First-principles data

We ran r2SCAN+rVV10 on Sr5AuBi3 (space group P63/mcm) and found that its heat of formation is -1.10 eV per atom.